BaCd2(AsO4)2 (R-3) by HSE06 => calculated E_g (direct) 3.80 eV
Ge3SiO8 (Cmmm) by HSEsol => calculated E_g (direct) 4.74 eV, density ρ 5.95 g/cm3, decomposition energy ΔE_d (compound minus competing phases) 36 meV/atom
Ag3InGeO5 (P-1) by r2SCAN => calculated E_g (direct) 0.58 eV
P3N5 (P2_1/c) by HSE06 => calculated E_g (direct) 4.45 eV
BaTcO3 (Pm-3m) by r2SCAN => calculated E_g (direct) 1.45 eV, calculated electronic band gap E_g with SOC included 1.41 eV
CaCuO2 (calcium copper oxide) (I4_1/amd) by r2SCAN+U => calculated E_g (direct) 2.11 eV
BaMg2Sb2 (P-3m1) by HSE06 => calculated E_g (direct) 2.11 eV
MgBe3O4 (P1) by HSE06 => calculated E_g (direct) 6.49 eV, density ρ 3.11 g/cm3
rock-salt AgBr (Fm-3m) by HSE06 => calculated E_g (direct) 3.87 eV, calculated electronic band gap E_g with SOC included 1.91 eV [expt.: band gap = 2.7 eV (rock-salt); AgBr (phase not stated): smallest direct gap = 4.44 eV (4.2 K, exciton peak plus binding energy, optical absorption)]
NaFeGeO4 (Pnma) by HSE06 => calculated E_g (direct) 2.89 eV
MnFe4W3O16 (manganese iron tungsten oxide) (C2) by r2SCAN+U => calculated E_g (direct) 1.39 eV
Ag2Cu2O2(SeO3) (P-1) by r2SCAN+rVV10 => calculated E_g (direct) 0.41 eV
In2RuSbO8 (P2/c) by HSE06 => calculated E_g (direct) 2.46 eV
BaSe (barium selenide) (Cmcm) by HSE06 => calculated E_g (direct) 2.23 eV [expt.: BaSe (NaCl structure, Fm-3m): smallest direct gap = 3.66 eV (2 K, at X)]
K3Na(SeS)(CO3) (P3) by HSE06 => calculated E_g (direct) 2.96 eV, calculated electronic band gap E_g with SOC included 2.88 eV
Zn3Fe2GeS8 (Aem2) by HSE06 => calculated E_g (direct) 1.90 eV